Computed values

* reaction chd* → cyclo[CH2CHCHCHCHCH]* + H* on Ru(0001) precovered with 9.8 O per nm², 1.02 nm² cell, chd: 1,3-cyclohexadiene: optB88-vdW//rev-vdW-DF2 (remark: the same calculation in rev-vdW-DF2 missed its lab check on clean surfaces' barriers; any barrier to entering the layer is left out) energy of the transition state relative to the gas-phase reactant -0.97 eV
* the reaction cyclo[CH(CH3)CH2CH2CH2CH2]* → cyclo[C(CH3)CH2CH2CH2CH2]* + H* on Ir(211): RPBE//rev-vdW-DF2 energy of the transition state relative to the gas-phase reactant 0.97 eV
* reaction Rh(C2H4)2(Cp)* → Rh(C2H4)(Cp)* + C2H4* on Rh(111) precovered with 5.1 H per nm², surface cell area 1.57 nm²: rev-vdW-DF2 (remark: this method missed its lab check on clean surfaces' barriers; a lower path, on which other bonds change too, may exist; any barrier to entering the layer is left out; only an estimate, as no saddle converged) energy of the transition state relative to the gas-phase reactant -0.18 eV
* reaction Mo(PhEt)2* → Mo(cyclo[C(CHCH3)CHCHCHCHCH])(PhEt)* + H* on Mo(110) precovered with 0.6 PhEt per nm², 1.75 nm² cell, PhEt: ethylbenzene: r2SCAN+rVV10//rev-vdW-DF2 (remark: the same calculation in rev-vdW-DF2 missed its lab check on clean surfaces' barriers; any barrier to entering the layer is left out) energy of the transition state relative to the gas-phase reactant -1.99 eV
* the reaction C2H2* → 2 CH* on Si/Ti-terminated Ti5Si3(0001): r2SCAN+rVV10//rev-vdW-DF2 (remark: the same calculation in rev-vdW-DF2 missed its lab check; the saddle has no imaginary mode on a rigid slab; run without spin, with rev-vdW-DF2's change with spin added; the program warned about an electronic state; the barrier may be too low, as DFT didn't follow the whole path) energy of the transition state relative to the gas-phase reactant -2.74 eV
* reaction Al(C2H5)3* → Al(C2H5)2* + C2H5* on Al-terminated θ-CuAl2(001) precovered with 1.1 dmap per nm², 1.83 nm² cell, dmap: 1-dimethylamino-2-propoxide: rev-vdW-DF2 (remark: this method missed its lab check on clean surfaces' barriers; the saddle has no imaginary mode on a rigid slab; the saddle is mainly another motion than the bond's breaking) energy of the transition state relative to the gas-phase reactant -1.07 eV
* reaction Ti(N(CH3)2)4* → Ti(N(CH3)2)3* + N(CH3)2* on Si-terminated C54-TiSi2(111) precovered with 17.6 Ti per nm², surface cell area 1.82 nm²: r2SCAN+rVV10//rev-vdW-DF2 (remark: the same calculation in rev-vdW-DF2 missed its lab check on clean surfaces' barriers; the barrier may be too high, as the path starts above the reactants' lowest state; the program warned about an electronic state) energy of the transition state relative to the gas-phase reactant -3.29 eV
* reaction Al(dmap)Cl2* → Al(dmap)Cl* + Cl* on Al/Ni-terminated NiAl(110), dmap: 1-dimethylamino-2-propoxide: RPBE//rev-vdW-DF2 (remark: the saddle has no imaginary mode on a rigid slab; the top lies below the separated reactants or products) energy of the transition state relative to the gas-phase reactant -0.13 eV
* Me-amd* + SiCl3* formation from SiCl3N(C(CH3)(NCH3))(CH3)* on (111)-oriented, Si-terminated NiSi2, Me-amd: N,N'-dimethylacetamidinate: RPBE//rev-vdW-DF2 (remark: only an estimate, as no saddle converged) energy of the transition state relative to the gas-phase reactant 2.05 eV
* decomposition of chemisorbed or physisorbed AlHI2 to surface-bound AlI2 and H on Al/Ir-terminated IrAl(110): RPBE//rev-vdW-DF2 energy of the transition state relative to the gas-phase reactant -2.21 eV
* the reaction AlH2I* → AlHI* + H* on Al/Rh-terminated RhAl(110): rev-vdW-DF2 (remark: this method missed its lab check) energy of the transition state relative to the gas-phase reactant -3.20 eV
* SiH3CH3* → CH3* + SiH3* on Si-terminated TaSi2(10-12): rev-vdW-DF2 (remark: this method missed its lab check; only an estimate, as no saddle converged; a reactant or product has no intact minimum; further bonds break past the saddle) energy of the transition state relative to the gas-phase reactant 0.36 eV